First-principles data

Ti<sub>3</sub>GaC (C2/m); DFT (r2SCAN); ΔH<sub>f</sub>: -0.68 eV per atom
Sc<sub>2</sub>Fe<sub>2</sub>Ga<sub>2</sub>C (C2/m); DFT (r2SCAN); G: 62.9 GPa; modulus of elasticity: 158 GPa; Poisson ratio (ν): 0.26; theoretical density: 5.61 g cm⁻³; hydrostatic bulk modulus: 109 GPa; universal anisotropic index: 0.70
Cs<sub>2</sub>CuCl<sub>3</sub>F (Immm); r2SCAN+rVV10; valence-band separation E<sub>v1</sub> − E<sub>v2</sub> within the VBM spin channel: 0.24 eV
C<sub>18</sub>H<sub>20</sub>CuN<sub>4</sub>O<sub>6</sub> (P-1); r2SCAN+rVV10; density-of-states mass of conduction electrons: 7.7 m₀; conduction band effective density of states N<sub>c</sub> at 300 K: 5.4e+20 cm⁻³; energy separation to the next conduction band of the same spin: 0.67 eV; absolute energy difference between the majority- and minority-spin conduction band edges: 0.69 eV; m<sub>h</sub>: 12 m₀; m<sub>h</sub>* (DOS): 5.5 m₀
Ba2NiRuO6 (Fm-3m); r2SCAN+U; electronic DOS at the Fermi energy: 0.68 per eV per atom
Mg8Ni2In (C2/m); DFT (r2SCAN); shortest Mg–Ni distance: 2.54 angstrom; shortest Mg–In distance: 3.00 angstrom
L10 CoNi; DFT (r2SCAN); G: 90.7 GPa; modulus of elasticity: 240 GPa; Poisson ratio (ν): 0.32; theoretical density: 9.19 g cm⁻³; hydrostatic bulk modulus: 224 GPa; universal anisotropic index: 5.4 [lab value: CoNi (fcc, Fm-3m): shear modulus = 69.6 GPa, Young's modulus = 183.4 GPa (tensile test)]
RbLiCmO<sub>3</sub> (Cmcm); DFT (r2SCAN); plasma frequency: 1.40 eV; Fermi-surface rms average of v<sub>F</sub>: 2.18 ×10⁵ m/s; figure of merit ρ<sub>0λ</sub>: 65.8 ×10⁻¹⁶ Ω m²; lowest Drude plasma frequency: 0.47 eV; maximum Drude plasma frequency: 2.17 eV; resistivity–mean free path product along the best axis: 34.1 ×10⁻¹⁶ Ω m²